Computed values

At the DFT-r2SCAN level, Rh4SnAs3 (Imm2) shows an interband ε$_{2}$ at 0.5 eV of 39, an interband ε$_{2}$ at 0.75 eV of 38, an interband ε$_{2}$ at 1 eV of 34, an interband ε$_{2}$ at 1.25 eV of 23, an interband ε$_{2}$ at 1.5 eV of 23 and an interband ε$_{2}$ at 2 eV of 19.